{"formula": "clean Ru(0001)", "case": "reaction SiMe2Cl2 → C2H5Cl2Si* + H* (by C-H scission; SiMe2Cl2 = dichlorodimethylsilane), in-plane cell area 1.01 nm²", "xc": "r2SCAN+rVV10", "remark": "not checked against measurements", "ΔE, separated reactants → adsorbed products, annealed surface [eV]": -1.48}